Simulation summary

Hg2Sn2TeSSe2 (Cm), on the lattice of Pb2Sn2TeSSe2 | rev-vdW-DF2 | mean NN distance 2.707 Å | average Hg-site bond length (first coordination sphere) 2.844 Å
rubidium strontium tin telluride Rb2SrSn2Te4 (C2/m) | hybrid DFT (HSE06) | calculated bandgap 1.04 eV